DFT results

cubic carbon in Fd-3m, -2.4% [111] uniaxial strain; r2SCAN+D4; strain energy 13.18 meV atom⁻¹; tension-positive uniaxial stress -32.04 GPa
trigonal Mg$_2$CdHgTe$_4$ in P3m1, under biaxial strain of -2% in the (0001) plane; WC; strain energy 6.042 meV atom⁻¹; avg. in-plane stress (+ = tension) -1.383 GPa
tetragonal MgPtPd$_2$ in P4/mmm, under biaxial strain of -2% in the (001) plane; r2SCAN (remark: doubtful); strain energy 4.961 meV atom⁻¹
Cu2ZnSnS4 in I-4, +3.6% biaxial strain in the (001) plane, other dimensions held; vdW-DF3-opt1; strain energy 23.82 meV atom⁻¹; avg. in-plane stress (+ = tension) 5.069 GPa
orthorhombic In$_5$NP$_3$As in Imm2, -1% [100] uniaxial strain; GFN1-xTB (tight binding); strain energy 0.532 meV atom⁻¹; tension-positive uniaxial stress -0.692 GPa
Ru2CoAl4 in R-3m, +1% uniaxial strain along [11-20]; PET-OMat-S (machine-learned potential); strain energy 0.829 meV atom⁻¹; tension-positive uniaxial stress 1.847 GPa
lonsdaleite germanium, under biaxial strain of -1.2% in the (11-20) plane; vdW-DF3-opt2; strain energy 3.051 meV atom⁻¹; avg. in-plane stress (+ = tension) -1.814 GPa
tetragonal lithium orthoniobate in I4/mmm, (110)-plane biaxial strain: +1.5%, cell clamped out of plane; PBEsol; strain energy 3.260 meV atom⁻¹; avg. in-plane stress (+ = tension) 3.805 GPa
rhombohedral In$_5$Al$_2$P$_4$As$_3$ in R3m, under biaxial strain of +1.6% in the (0001) plane; PBEsol; strain energy 5.362 meV atom⁻¹; avg. in-plane stress (+ = tension) 2.100 GPa
cubic Rb$_3$TeF in Pm-3m, (001)-plane biaxial strain: +3%, cell clamped out of plane; r2SCAN; strain energy 8.818 meV atom⁻¹; avg. in-plane stress (+ = tension) 1.287 GPa
O3-sodium cobalt oxide in R-3m, (0001)-plane biaxial strain: +2%, cell clamped out of plane; r2SCAN; strain energy 9.752 meV atom⁻¹; avg. in-plane stress (+ = tension) 8.302 GPa
monoclinic K$_4$InI$_3$Br$_2$ in C2/m, +3% strain along the [010] axis, no transverse cell relaxation; SevenNet-l3i5+D3(BJ) (machine-learned potential); strain energy 3.460 meV atom⁻¹; tension-positive uniaxial stress 0.864 GPa
tetragonal Fr$_2$NbSeCl$_5$ in I4mm, +3% strain along the [001] axis, no transverse cell relaxation; PBEsol; strain energy 1.235 meV atom⁻¹; tension-positive uniaxial stress 0.405 GPa
rhombohedral barium cyanamide in R-3m, (0001)-plane biaxial strain: +1%, cell clamped out of plane; PBEsol; strain energy 1.019 meV atom⁻¹; avg. in-plane stress (+ = tension) 1.044 GPa
tetragonal aluminum phosphide in P4$_2$/mnm, -1.5% [001] uniaxial strain; PET-OMAD-S (machine-learned potential); strain energy 1.777 meV atom⁻¹; tension-positive uniaxial stress -1.709 GPa
triclinic ordered Mo$_{0.75}$W$_{0.25}$O$_3$ in P1, under biaxial strain of +3% in the (001) plane; vdW-DF2; strain energy 2.794 meV atom⁻¹; avg. in-plane stress (+ = tension) 0.673 GPa
tetragonal lead(II) oxide in I4/m, +3.6% shear, axes [100] and [001]; rVV10; strain energy 0.540 meV atom⁻¹; shear stress 0.207 GPa
L10 NiFe in P4/mmm, +3% uniaxial strain along [100]; LDA (remark: doubtful); strain energy 8.792 meV atom⁻¹
SnSiGe2 in P3m1, +2% biaxial strain in the (0001) plane; GFN1-xTB (tight binding); strain energy 7.394 meV atom⁻¹; avg. in-plane stress (+ = tension) 2.268 GPa
ZnAlAsS in R3m, +1% biaxial strain in the (10-10) plane; PET-MAD-S 1.6 (machine-learned potential); strain energy 1.758 meV atom⁻¹; avg. in-plane stress (+ = tension) 1.315 GPa
BC8 silicon, under biaxial strain of +0.5% in the (111) plane; LAK; strain energy 0.587 meV atom⁻¹; avg. in-plane stress (+ = tension) 1.055 GPa
rhombohedral ordered AlAs$_{0.2}$Sb$_{0.8}$ in R3m, +2.25% shear, axes [0001] and [11-20]; PBEsol; strain energy 1.180 meV atom⁻¹; shear stress 0.603 GPa
rhombohedral BeZnTe$_2$ in R3m, under biaxial strain of +2.4% in the (0001) plane; r2SCAN; strain energy 10.27 meV atom⁻¹; avg. in-plane stress (+ = tension) 2.798 GPa
face-centered cubic palladium, under biaxial strain of -0.75% in the (111) plane; MEAM (force field); strain energy 1.564 meV atom⁻¹; avg. in-plane stress (+ = tension) -2.330 GPa